ordered Sn0.875Si0.125O2 in R-3, #148 by r²SCANh -> crystallographic density Dx 7.39 g/cm3, ΔE vs. competing phases 193 meV/atom
CuNbO3 in C2/m, #12 by DFT (PBEsol) -> formation energy from the elements -2.0 eV per atom
ZnGa2Te4 in I-42m, #121 by r²SCAN+rVV10 -> crystallographic density Dx 5.67 g/cm3, atomization energy per atom 2.98 eV per atom [expt.: ZnGa2Te4 (defect chalcopyrite, I-4): density = 5.67 g/cm³ (structure uncertain)]
Ca2H3Br in P-3m1, #164 by r2SCAN meta-GGA -> mean atomic volume 15 Å³ per atom